α-quartz SiO2 in P3221, P on Si's site next to a vacancy of Si, charge 0, spin 1/2, about C1 symmetry
functional: r²SCAN on HSE06 geometries
integrated spin density summed over all O sites: 0.99 electrons
integrated spin density summed over all P sites: 0.00 electrons
integrated spin density summed over all Si sites: 0.01 electrons